Calculated properties

compound & space group & case & functional & remark & result \\
\hline
hydroxylated α-cristobalite SiO$_{2}$(101) (single silanols, 4.9 OH/nm²) & - & band of the O-H stretch of hydrogen-bonded OH bonded to Si (one mode per cell) at the reacting site after the step B-O-H* + Hf(NMe2)4 → B-O-Hf(NMe2)3* + HNMe2 (earlier: BCl3 binds at O-H and loses Cl as HCl, then H2O replaces the grafted group's Cl with OH, releasing HCl (twice)), 1.6 nm² cell & rev-vdW-DF2 & not checked against measurements; the product may have lower forms & infrared intensity (per cell, field normal to the surface) 150 km/mol \\
reaction Si(OH)$_{2}$(NH$_{2}$)(NHSiH$_{3}$) + H$_{2}$O$_{2}$ → SiH$_{3}$(NH$_{2}$) + Si(OH)$_{2}$(NH$_{2}$)(OOH) in aqueous solution & - & undissociated molecules at 1 mol/L in pure water, no explicit solvent & PBE0-D3(BJ)/SMD//B3LYP-D4 & checked against only a few measurements & Gibbs energy of reaction at 25 °C -14.0 kJ/mol \\
Al on Ga's site with added H near the interface of amorphous SiO2 on β-Ga2O3(-201) & - & 2.5 Å into the β-Ga2O3 from interface 1 & HISS & one site in one model; includes a wider rearrangement of the stack; its depth differs with its charge; not checked against measurements & binding energy (positive if bound) relative to a free H atom (charge +2 before and after) 3.51 eV; binding energy (positive if bound) relative to a free H atom (Fermi level at the VBM of β-Ga2O3) 5.58 eV \\
Cu(cyclo[CCHCHCHCH]) adsorbed on Al/Cu-terminated θ-CuAl2(101) & - & - & RPBE//rev-vdW-DF2 & the same calculation in rev-vdW-DF2 missed its lab check & formation energy (against Cu(s), CH4(g) and H2(g)) 7.02 eV \\
O vacancy with added N near the interface of amorphous SiO$_{2}$ on monolayer MoS$_{2}$ & - & 1.8 Å into the amorphous SiO2 from interface 1 & HSE06+D3(BJ) & one site in one model & net spin moment (charge state 0) 1 μB; length of the N atom's shortest bond, to Si (charge state 0) 1.729 Å; intrinsic atomic orbital (IAO) charge of the N atom (charge state 0) -0.80 e; largest Hirshfeld spin of one atom, on N (charge state 0) 0.77 μB \\
β-phase Si$_{3}$N$_{4}$(0001) at coverages of 6.0 NH$_{2}$ nm⁻² and 6.0 NH nm⁻² & - & reaction B-N-H* + SiH2Cl2 → B-N-SiH2Cl* + HCl (next cycle's ligand exchange; following N-H* + BCl3 → N-BCl2* + HCl and then N-BCl2* + NH3 → N-BCl(NH2)* + HCl and then N-BCl(NH2)* + NH3 → N-B(NH2)2* + HCl; the grafted B is bonded to one NH of the surface), 1.50 nm² cell & HSE06-D3(BJ)//r2SCAN+rVV10 & not checked against measurements & adsorption energy before reaction (negative if bound) -0.74 eV; reaction energy (from the separated reactants to the separated products) 0.20 eV; reaction energy (from the separated reactants to the separated products, at the best site found) 0.08 eV; reaction energy (from the separated reactants to the adsorbed products, before desorption) -1.01 eV; desorption energy of the gaseous product 1.21 eV \\
monoclinic ZrO2 & P21/c & Ti on Zr's site next to interstitial F, in its lowest form at each charge & DD-r2SCAN & not checked against measurements & lowest principal value of the elastic dipole (positive if it expands the crystal) (charge -1, Fermi level at the valence band top) -7.3 eV; middle principal value of the elastic dipole (positive if it expands the crystal) (charge -1, Fermi level at the valence band top) -4.7 eV; highest principal value of the elastic dipole (positive if it expands the crystal) (charge -1, Fermi level at the valence band top) -0.4 eV \\
a-InZnO (In:Zn = 1:2) & - & O atom (bonded to 1 In and 4 Zn; 3.98 Å from the defect) at interstitial H (charge -1; as a hydroxyl; nearest metals Zn at 2.2 Å, Zn at 2.5 Å, Zn at 2.6 Å, In at 2.8 Å and In at 2.9 Å) & HSE06 on r2SCAN geometries & such values missed their lab check; a learned potential made the glass; it may ionize in a larger cell; metals trap two of the electrons, and in HSE06 such forms are almost never as stable as charge +1 & quadrupole coupling C_Q of ¹⁷O 1.31 MHz \\
amorphous In-Ga oxide (In:Ga = 1:1) & - & Ga atom (bonded to 4 O; 3.66 Å from the defect) at interstitial H (charge +1; as a hydroxyl; nearest metals Ga at 2.3 Å, Ga at 2.4 Å, Ga at 2.7 Å, Ga at 2.8 Å and In at 2.9 Å) & LAK on r2SCAN geometries & such values missed their lab check; a learned potential made the glass; the sign means little, as η is near 1 & quadrupole coupling C_Q of ⁷¹Ga -16.5 MHz \\
aqueous cleavage of the Si-O bond of Si(OH)2-O in the ring Si(OH)2O(SiH2O)3 (a cluster model of SiO2) by HF with HCl & - & 3 further explicit waters, etchant at 1 mol/L, its parts already together, associative path & ωB97M-V/SMD//B3LYP-D4 & this method missed its lab check & Gibbs energy of the product complex relative to the separated reactants (25 °C) 7.1 kJ/mol \\
wurtzite AlN & P63mc & Si on Al's site next to Si on Al's site, charge 0, atom: N with 1 Si at 1.71 Å and 2 Al at 1.86 Å, 1.7 Å from the defect & PBEsol ΔSCF on r2SCAN geometries & such values missed their lab check & core-level N 1s binding-energy shift (relative to the perfect crystal) -0.44 eV \\
gaseous Cd(OH) & - & name: hydroxocadmium & G0W0@ωB97X-D3(BJ)//ωB97X-D3(BJ) & not checked against measurements & binding energy of occupied level 1 (counted from the highest, with levels of like energy grouped) 8.3 eV; binding energy of occupied level 2 (counted from the highest, with levels of like energy grouped) 10.2 eV; binding energy of occupied level 3 (counted from the highest, with levels of like energy grouped) 10.4 eV; binding energy of occupied level 4 (counted from the highest, with levels of like energy grouped) 11.3 eV; binding energy of occupied level 5 (counted from the highest, with levels of like energy grouped) 14.3 eV; binding energy of occupied level 6 (counted from the highest, with levels of like energy grouped) 18.2 eV \\
thermal (non-plasma) ALD of TiSi$_{2}$ on the Si/Ti-terminated C54-TiSi$_{2}$(131) surface (lattice axes a < b < c), Ti(CH$_{3}$)Cl$_{3}$ first, then Si$_{3}$H$_{8}$ & - & doses: 10 Pa for 2 s then 100 Pa for 10 s, with 5 s purges & a mean-field microkinetic model on RPBE//rev-vdW-DF2 (worse than guessing on published processes) & this model missed its lab check; growth from the precursor alone may be false; the model has no sink for the precursor's carbon, so any that stays limits growth; saturation is unsure, as dense layers rebuild the surface; no growth of TiSi2, with solid C favoured; that may be false, as this functional puts deposition too far uphill & net Si growth per cycle (100 °C) 0.00 atoms/nm²; net Ti growth per cycle (100 °C) 0.00 atoms/nm²; net Si growth per cycle (200 °C) 0.00 atoms/nm²; net Ti growth per cycle (200 °C) 0.0064 atoms/nm²; net Si growth per cycle (300 °C) 0.00 atoms/nm²; net Ti growth per cycle (300 °C) 0.00 atoms/nm² \\
a-GaZnO (Ga:Zn = 2:1) & - & Ga atom (bonded to 4 O; 3.66 Å from the defect) at an O vacancy with two H 3.4 and 5.8 Å away (charge +2; as one H on metal and a hydroxyl; the missing O was bonded to 2 Ga and 1 Zn; the metals nearest to the vacant site are Ga at 1.7 Å, Ga at 2.0 Å, Zn at 2.2 Å, Ga at 3.3 Å and Zn at 3.4 Å) & LAK on r2SCAN geometries & such values missed their lab check; a learned potential made the glass; includes a lasting rearrangement of the glass & quadrupole coupling C_Q of ⁷¹Ga 20.3 MHz \\
non-crystalline In–Ga–Zn oxide with [In]:[Ga]:[Zn] = 1:1:2 & - & O atom (bonded to 4 Zn; 3.14 Å from the defect) at an O vacancy holding one H (charge -1; as H on metal; the missing O was bonded to 1 In, 1 Ga and 2 Zn; nearest metals In at 2.0 Å, Zn at 2.0 Å, Zn at 2.1 Å, Ga at 2.2 Å and Zn at 3.4 Å) & r2SCAN & such values missed their lab check; a learned potential made the glass; metals trap two of the electrons, and in HSE06 such forms are almost never as stable as charge +1 & quadrupole coupling C_Q of ¹⁷O -1.22 MHz; field-gradient asymmetry η 0.79 \\
initially bare rutile SnO2(110), after adsorbing 7.0 HBr per nm² & - & 1.29 nm² cell & rev-vdW-DF2//r2SCAN+rVV10 & a rebuilt layer, which a real surface needn't reach; sensitive to the slab's thickness & shift of the vacuum level from the unmodified surface (against the potential deep in the slab) 0.74 eV \\